{"formula": "CdAg4La5", "sg": "P4/mmm, No. 123", "case": "biaxial ε∥ = -1%, (001) plane", "xc": "MACE-MPA-0 (machine-learned potential)", "energy relative to the unstrained cell [meV/atom]": 0.758, "mean in-plane stress, positive in tension [GPa]": -0.415}
{"formula": "Cu2NiTi", "sg": "F-43m, No. 216", "xc": "HSE06", "density of states within about 0.2 eV of the Fermi level [states/eV per atom]": 0.628, "mean Fermi velocity [10⁵ m/s]": 4.600, "energy relative to the P4/nmm structure [meV/atom]": 85.88}